Computed values

| Compound | System | Method | Remark | Result |
|---|---|---|---|---|
| low-cristobalite SiO2(101) carrying 4.9 single (Q³) SiOH groups per 100 Å² | reaction O-AlMe2* + MeNH2 → O-AlMe(NHMe)* + CH4 (co-reactant's ligand exchange; following O-H* + AlMe3 → O-AlMe2* + CH4; the grafted Al is bonded to one O and one OH of the surface), 1.63 nm² cell | HSE06-D3(BJ)//r2SCAN+rVV10 with a ωB97M-V cluster correction | r2SCAN+rVV10 missed its lab check on barriers | E_a (from the adsorbed state) 1.08 eV; TS energy relative to isolated reactants -0.06 eV; activation barrier for the reverse reaction, starting from the adsorbed products 0.47 eV |
| hydrogen-terminated germanium (110) with one Ge-H bond per top-layer atom | etch step (*Ge)(*GeH)Ge(OH)2 + H2O(g) + NH3(g) → (*Ge)Ge(OH)3 + *GeH2 + NH3(g) (H2O breaking the Ge-Ge chain bond, with NH3 as the proton's relay; once the site has reacted with 1 H2O), 1.36 nm² cell | HSE06-D3(BJ)//r2SCAN+rVV10 | r2SCAN+rVV10 missed its lab check on barriers | energy barrier from the adsorbed reactants to the transition state 1.80 eV; TS energy relative to isolated reactants 0.87 eV; E_a,rev (from adsorbed products) 0.51 eV |